When a sheet of HfZrSnS6 is calculated with DFT-PBEsol, the E<sub>vac</sub> − E<sub>VBM</sub> is 6.6 eV.
We ran DFT-PBE on the monoclinic zinc metasilicate(100) surface [No. 12] (d<sub>slab</sub> = 10.0 Å) and found that its E<sub>vac</sub> − E<sub>VBM</sub> is 6.5 eV.
When the orthorhombic SnSeS(110) surface [No. 74] (d<sub>slab</sub> = 8.1 Å) is calculated with HSE06@PBE, the E<sub>vac</sub> − E<sub>VBM</sub> is 6.4 eV.
When a freestanding sheet of hexagonal bismuth telluroiodide [No. 186] (number of layers: 2) is calculated with rVV10 (remark: doubtful), the E<sub>vac</sub> − E<sub>VBM</sub> is 5.2 eV.
We ran PW91 on the (101) surface of Hf2N2O [I4/mmm] (11.2 Å film) and found that its E<sub>vac</sub> − E<sub>VBM</sub> is 5.0 eV.
When the monoclinic Ga<sub>2</sub>GeSiO<sub>7</sub>(010) surface [No. 8] (d<sub>slab</sub> = 12.4 Å) is calculated with DFT-PBEsol, the E<sub>vac</sub> − E<sub>VBM</sub> is 7.7 eV.
When the 2H-NbLiS<sub>2</sub>(11-20) surface (d<sub>slab</sub> = 8.3 Å) is calculated with DFT-PBE, the E<sub>vac</sub> − E<sub>VBM</sub> is 4.1 eV.
We ran DFT-PBEsol on the monoclinic PdPtSe<sub>4</sub>(010) surface [No. 14] (d<sub>slab</sub> = 11.8 Å) and found that its E<sub>vac</sub> − E<sub>VBM</sub> is 4.6 eV.
Experimentally, CdSe (phase not stated) has an ionisation energy of 6.62 eV (single crystal, (110) face, 1x1 surface). We ran DFT-PBE on the cubic cadmium selenide(110) surface [No. 225] (d<sub>slab</sub> = 4.0 Å) and found that its E<sub>vac</sub> − E<sub>VBM</sub> is 5.1 eV.
We ran PW91 on the (100) surface of orthorhombic MgSiN2 [Pna21] (13.3 Å film) and found that its E<sub>vac</sub> − E<sub>VBM</sub> is 4.8 eV.
When the trigonal TaBaSbO<sub>6</sub>(11-20) surface [No. 149] (d<sub>slab</sub> = 8.1 Å) is calculated with HSE06@PBE, the E<sub>vac</sub> − E<sub>VBM</sub> is 8.5 eV.
As measured, BaSe (cubic, Fm-3m) has an ionisation energy of 4.7 eV (298 K, photoelectric threshold). We ran DFT-PBEsol on the (001) surface of rock-salt BaSe [Fm-3m] (9.8 Å film) and found that its E<sub>vac</sub> − E<sub>VBM</sub> is 4.2 eV.
When the (110) surface plane of sinoite (disilicon dinitride oxide) (d<sub>slab</sub> = 14.1 Å) is calculated with PBE0@PBE, the E<sub>vac</sub> − E<sub>VBM</sub> is 8.1 eV.
When the ferroelectric orthorhombic hafnium oxide(100) surface (d<sub>slab</sub> = 10.4 Å) is calculated with DFT-PBEsol (remark: doubtful: a label or description may not fit the structure that was computed), the E<sub>vac</sub> − E<sub>VBM</sub> is 7.2 eV.
When the monoclinic ordered Mg<sub>0.75</sub>Cd<sub>0.25</sub>O(010) surface [No. 12] (d<sub>slab</sub> = 6.2 Å) is calculated with DFT-PBE, the E<sub>vac</sub> − E<sub>VBM</sub> is 4.7 eV.
When a (001) surface slab of AgBaO<sub>2</sub> (film thickness ~9 Å, plane indexed on the ordered lattice) is calculated with DFT-PBE, the E<sub>vac</sub> − E<sub>VBM</sub> is 4.2 eV.